Task: estimate the HSE06+D3(BJ) result for Hf2ZrS5Se [Cm].
Answer: enthalpy of formation -1.8 eV atom⁻¹

Task: estimate the vdW-DF-C09 result for TaVCSe2 [P3m1] ((11-20) biaxial strain, ε∥ = +1.5%, ε⊥ = 0).
Answer: electronic DOS in a window of about ±0.2 eV centered on the Fermi energy 0.236 states/eV per atom, strain energy per atom 3.872 meV per atom and ⟨σ∥⟩ (tension positive) 2.579 GPa

Q: What does N12 give for CaTaO3 [P4/mbm]?
A: The electronic DOS in a window of about ±0.4 eV centered on the Fermi energy is 0.264 states/eV per atom, the VRH shear modulus G is 80.90 GPa, the modulus of elasticity (Hill average) is 211.3 GPa, the elastic stiffness constant C11 is 242.0 GPa, the elastic stiffness constant C12 is 137.6 GPa and the elastic stiffness constant C13 is 116.3 GPa.

Q: What does MACE-MPA-0 (machine-learned potential) give for ZrTi3N2 [Imma]?
A: The VRH shear modulus G is 91.52 GPa, the modulus of elasticity (Hill average) is 236.4 GPa, the polycrystalline Poisson's ratio ν (Hill average) is 0.292, the speed of sound (longitudinal, polycrystalline) is 7.562 km s⁻¹, the polycrystalline transverse sound velocity is 4.102 km s⁻¹ and the Debye temperature from elastic wave velocities is 574.1 K.

Q: What does DFT-PBEsol give for Ag5Pt [P-6m2]?
A: The product of resistivity and electron mean free path, averaged over directions is 9.142 10⁻¹⁶ Ω m², the ρ0λ within the basal plane is 7.597 10⁻¹⁶ Ω m², the ρ0λ along c is 15.41 10⁻¹⁶ Ω m², the E − E(P-62m) is -17.50 meV per atom, the polycrystalline Poisson's ratio ν (Hill average) is 0.361 and the speed of sound (longitudinal, polycrystalline) is 3.989 km s⁻¹.

Task: estimate the DFT (r2SCAN) result for Cs5HBr4 [C2/m].
Answer: calculated density 3.558 g/cm^3, mean nearest-neighbour distance 3.508 Å, a-axis lattice constant 16.82 Å, lattice parameter b 5.056 Å, cell length c 12.42 Å and β (conventional cell) 119.5 degrees

Q: What does PET-OMat-S (machine-learned potential) give for Sn4GaZnCo6 [P6/mmm]?
A: The elastic stiffness constant C44 is 60.63 GPa, the polycrystalline Poisson's ratio ν (Hill average) is 0.354, the speed of sound (longitudinal, polycrystalline) is 4.497 km s⁻¹, the polycrystalline transverse sound velocity is 2.138 km s⁻¹ and the Debye temperature from elastic wave velocities is 281.5 K.

Q: What does DFT-PBEsol give for AgPtY2 [Amm2]?
A: The bulk modulus K is 92 GPa.

Q: What does AM05 give for Cu6ZnSi [P-6m2]?
A: The electronic DOS in a window of about ±0.2 eV centered on the Fermi energy is 0.291 states/eV per atom.

Task: estimate the WC result for TaAlPb2O6 [Fm-3m].
Answer: conduction-band effective mass 0.26 m_0

Task: estimate the hybrid DFT (HSE06) result for Cu3In [Pm-3m].
Answer: mean atomic volume 14 Å³/atom

Q: What does SCAN give for Pt2RbSe3 [R-3m] (at the lattice parameters of CsPt2Se3)?
A: The calculated bandgap is 1.4 eV.

Q: What does HISS give for Co2YSiAs [I4mm]?
A: The electronic DOS in a window of about ±0.2 eV centered on the Fermi energy is 0.275 states/eV per atom, the spin polarization ratio near the Fermi energy is -0.53 % and the largest atomic spin magnetic moment is 1.006 μB.

Task: estimate the DFT (r2SCAN) result for TiCoSi [P-62m] (+2.4% uniaxial strain along [11-20]).
Answer: electronic DOS in a window of about ±0.2 eV centered on the Fermi energy 0.701 states/eV per atom, strain energy per atom 6.036 meV per atom and axial stress under uniaxial loading (tensile positive) 6.040 GPa

Task: estimate the DFT-PBEsol result for AlScBi2O6 [R3] ((0001) biaxial strain, ε∥ = +1.5%, ε⊥ = 0).
Answer: strain energy per atom 6.079 meV per atom and ⟨σ∥⟩ (tension positive) 5.086 GPa

Task: estimate the PET-OMat-S (machine-learned potential) result for PdRuAs [F-43m].
Answer: bulk modulus K 173 GPa